Simulation summary

| formula | symmetry | case | method | remark | result |
|---|---|---|---|---|---|
| ordered In₀.₁₂₅Ga₀.₈₇₅As | F4̄3m | As_In | r2SCAN with HSE06 band edges | further charges may be stable | photoluminescence linewidth at 300 K for recombination of a conduction-band electron with the defect in charge state +2 0.23 eV |
| Cu2TiTe3 | C2/m | I on Te's site, site 4i at 0.09 0 0.83 | r2SCAN with HSE06 band edges | - | unpaired-spin count for q = +1 0.00; unpaired-spin count for q = 0 1 |
| intermetallic ZrPd₅ | Cmmm | (010) surface plane, top layer 2 Pd, then ZrPd | DFT (r2SCAN) | - | scalar surface stress ½ Tr f (positive if tensile) 1.5 N/m |
| calcite-type chromium(III) borate | - | - | r2SCAN+U | - | ΔEf -2.55 eV atom⁻¹ |
| Mg₂Ir₅GaB₂ (magnesium iridium gallium boride) | P4/mbm | (210) surface plane, top layer Mg, then Mg and Ir₃Ga | DFT (r2SCAN) | - | work function Φ 4.33 eV |
| Sr₄Nb₂O₉ (strontium niobium oxide) | P6₃/m | V_Sr, Wyckoff 4f, x = 1/3, y = 2/3, z = 0.14 | r2SCAN with HSE06 band edges | further charges may be stable | trap level Et − Ev (2+/0) 0.74 eV; trap depth Ec − Et (2+/0) 4.68 eV; trap level Et − Ev (-/2-) 1.76 eV; trap depth Ec − Et (-/2-) 3.66 eV |
| intermetallic La₃Co₂Ga₃ | C2/m | (201̄) surface plane, top layer LaGa, then Co | DFT (r2SCAN) | - | work function Φ 3.17 eV |
| Ta₂VF₁₂ (tantalum vanadium fluoride) | P1̄ | (001) surface plane, top layer F, then F, F and Ta, from the bulk band edges | r2SCAN+U+rVV10 | - | E_vac − E_CBM 3.99 eV |
| Ag2CdSiSe2S2 | C2 | F on S's site | hybrid DFT (HSE06) | - | trap level Et − Ev (+/-) 1.42 eV; trap depth Ec − Et (+/-) 0.30 eV |
| ordered Ba₀.₅Sr₀.₅GaSi | P3̄m1 | (011̄2) surface plane, top layer Ga, then Si | DFT (r2SCAN) | - | surface formation energy 0.63 J m⁻² |
| intermetallic BaMg₆Ag₄ | P6̄m2 | (0001) surface plane, top layer BaMg₃Ag, then Mg₃Ag₃ | DFT (r2SCAN) | - | work function Φ 3.06 eV |
| MgO | Fm-3m | Na migration by the interstitial mechanism, rock-salt, charge +1 | hybrid DFT (HSE06) | - | barrier to long-range migration in three dimensions 0.31 eV |
| MgV4O10 | P-1 | (01-1) surface, ending in VO over O, from the bulk band edges | hybrid DFT (HSE06) | - | ionisation energy 7.75 eV |
| K₂Au₂SnS₄ (potassium gold tin sulfide) | P1̄ | Sb_Sn | r2SCAN+rVV10 with HSE06 band edges | - | unpaired-spin count for q = +1 0.00; unpaired-spin count for q = 0 1; unpaired-spin count for q = -1 0.00 |
| HgBeSe2 | I-42d | interstitial Se | r2SCAN with HSE06 band edges | - | trap level Et − Ev (2+/+) 0.41 eV; trap depth Ec − Et (2+/+) 1.45 eV; trap level Et − Ev (+/0) 0.65 eV; donor ionization energy (+/0) 1.20 eV |
| SmTiO₃Cl | C2/m | (010) surface plane, top layer SmTiO₃Cl, then SmTiO₃Cl, from the bulk band edges | DFT (r2SCAN) | 4f levels left out | ionisation energy 6.95 eV |